DFT results

[r2SCAN+rVV10] La4SnAs2Te [P2/m]: maximum ρλ over the transport axes = 92.7 ×10⁻¹⁶ Ω m²
[r²SCAN] Ca₂GaOSr [P4/mmm]: maximum ρλ over the transport axes = 93.1 ×10⁻¹⁶ Ω m²
[r²SCAN] Y3Au2In2 [Cmmm]: maximum ρλ over the transport axes = 37.2 ×10⁻¹⁶ Ω m²
[r²SCAN] Ti5CoNi4 [P4/mmm]: maximum ρλ over the transport axes = 22.0 ×10⁻¹⁶ Ω m², degree of transport spin polarisation = -18 %
[r²SCAN] Cr2GaC [P63/mmc]: maximum ρλ over the transport axes = 56.6 ×10⁻¹⁶ Ω m²
[r²SCAN] MnNbNi₄ [C2/m]: maximum ρλ over the transport axes = 39.8 ×10⁻¹⁶ Ω m²
[r2SCAN+rVV10] Ta₅Te₈ [C2/m]: maximum ρλ over the transport axes = 98.8 ×10⁻¹⁶ Ω m², degree of transport spin polarisation = 3 %
[r²SCAN] As₂MoS [C2/m]: maximum ρλ over the transport axes = 386 ×10⁻¹⁶ Ω m²
[r²SCAN] ordered MgGa₀.₅Al₀.₅ [P2₁/m]: maximum ρλ over the transport axes = 22.9 ×10⁻¹⁶ Ω m²
[r²SCAN] GaMgZn₆ [Pmm2]: maximum ρλ over the transport axes = 13.4 ×10⁻¹⁶ Ω m²
[r²SCAN] MoRhV₆ [Cmmm]: maximum ρλ over the transport axes = 9.63 ×10⁻¹⁶ Ω m²
[r²SCAN] Ag₂Mg₉Sr₃ [Immm]: maximum ρλ over the transport axes = 22.1 ×10⁻¹⁶ Ω m²
[r²SCAN] Al₇PtSr₂ [P4̄m2]: maximum ρλ over the transport axes = 40.0 ×10⁻¹⁶ Ω m²
[r²SCAN] LaPd2Sn2 [I4/mmm]: maximum ρλ over the transport axes = 16.0 ×10⁻¹⁶ Ω m²
[r²SCAN] BiSc6Se4 [Cmcm]: maximum ρλ over the transport axes = 32.3 ×10⁻¹⁶ Ω m²
[r²SCAN] V3Co3Ga2 [R3m]: maximum ρλ over the transport axes = 607 ×10⁻¹⁶ Ω m²
[r²SCAN] Al₃Ta₅ [Cmmm]: maximum ρλ over the transport axes = 18.5 ×10⁻¹⁶ Ω m²
[r²SCAN] Ni2Pt [I41/amd]: maximum ρλ over the transport axes = 8.33 ×10⁻¹⁶ Ω m², degree of transport spin polarisation = 15 %
[r²SCAN] Ti3Nb2Ga2 [R-3m]: maximum ρλ over the transport axes = 17.2 ×10⁻¹⁶ Ω m²
[r²SCAN] Co₂PtY₃ [P4/mmm]: maximum ρλ over the transport axes = 20.8 ×10⁻¹⁶ Ω m², degree of transport spin polarisation = 58 %
[r²SCAN] AgCaMnP [P4/nmm]: maximum ρλ over the transport axes = 34.3 ×10⁻¹⁶ Ω m²
[r²SCAN] CLa₆Zn₂ [P2₁/c]: maximum ρλ over the transport axes = 48.0 ×10⁻¹⁶ Ω m², degree of transport spin polarisation = 5 %
[r²SCAN] Al₅LaNi₂ [Immm]: maximum ρλ over the transport axes = 18.8 ×10⁻¹⁶ Ω m²
[r²SCAN] CeHg₄LaMg₂ [R3̄m]: maximum ρλ over the transport axes = 15.9 ×10⁻¹⁶ Ω m²